Q: What does r2SCAN+rVV10 give for In4GaI5 [I4/m]?
A: The average net Bader charge per In atom is 0.62 e, the average net Bader charge per Ga atom is 0.56 e and the average net Bader charge per I atom is -0.61 e.